1. clean (111) facet of Cu, Co(CO)3(NO) adsorbed on a full inhibitor layer of butanethiol (bound by BuSH → C4H9S* + ½ H2; 6.1 per nm²), less one molecule per cell,, surface cell area 1.48 nm²: r2SCAN+rVV10 (remark: not checked against measurements) molecular adsorption energy (negative if bound) -0.49 eV
2. non-crystalline HfO2 with 6.7 surface OH groups per square nanometer, trichloro(cyclopentadienyl)hafnium adsorbed on a full inhibitor layer of butanethiol (bound by BuSH + OH* → C4H9S* + H2O; 3.3 per nm²), surface cell area 1.19 nm²: HSE06-D3(BJ)//r2SCAN+rVV10 (remark: not checked against measurements; includes a rearrangement of the surface; one patch of a glass that a learned potential made) molecular adsorption energy (negative if bound) -1.50 eV
3. non-crystalline SiO2 with 4.1 surface OH groups per square nanometer, MoO2Cl2 adsorbed on a full inhibitor layer of benzoic acid (bound by PhCOOH + OH* → C7H5O2* + H2O; 3.4 per nm²), surface cell area 1.45 nm²: r2SCAN+rVV10 (remark: not checked against measurements; one patch of a glass that a learned potential made; the slab has a lower form) molecular adsorption energy (negative if bound) -0.48 eV
4. pristine TiN(100), (1,3-cyclohexadiene)(p-cymene)ruthenium adsorbed on a full inhibitor layer of acetylacetone (enol) (bound by Hacac → C5H7O2* + ½ H2; 3.4 per nm²), surface cell area 1.78 nm²: rev-vdW-DF2//r2SCAN+rVV10 (remark: not checked against measurements; its electronic state is in doubt) molecular adsorption energy (negative if bound) -0.64 eV
5. Ru(0001), with a quarter layer of O in hcp hollows (2×2), MoCl5 adsorbed on a full inhibitor layer of aniline (bound by aniline → C6H6N* + ½ H2; 4.0 per nm²), less one molecule per cell,, 1.76 nm² cell: r2SCAN+rVV10 (remark: not checked against measurements) molecular adsorption energy (negative if bound) -3.70 eV
6. clean (110) facet of W, tetrakis(dimethylamido)hafnium adsorbed on a full inhibitor layer of (dimethylamino)dimethyl(octyl)silane (bound by SiMe2(nOct)(NMe2) → SiC11H26N* + CH3*; 1.3 per nm²), surface cell area 1.48 nm²: rev-vdW-DF2//r2SCAN+rVV10 (remark: not checked against measurements; its electronic state is in doubt) molecular adsorption energy (negative if bound) -0.69 eV
7. non-crystalline Al2O3 with 7.2 surface OH groups per square nanometer, MoO2Cl2 adsorbed on a full inhibitor layer of butanoic acid (bound by nPrCOOH + OH* → C4H7O2* + H2O; 4.5 per nm²), less one molecule per cell,, surface cell area 1.11 nm²: r2SCAN+rVV10 (remark: not checked against measurements; one patch of a glass that a learned potential made; the reference layer relaxed to a lower form; the slab has a lower form) molecular adsorption energy (negative if bound) -1.17 eV
8. wurtzite CoO(0001) with 5.7 bridging OH per nm² (a model of native cobalt oxide), MoO2Cl2 adsorbed on a full inhibitor layer of acetylacetone (enol) (bound by Hacac + OH* → C5H7O2* + H2O; 2.8 per nm²), less one molecule per cell,, surface cell area 1.40 nm²: r2SCAN+rVV10 (remark: not checked against measurements; includes a rearrangement of the surface) molecular adsorption energy (negative if bound) -3.22 eV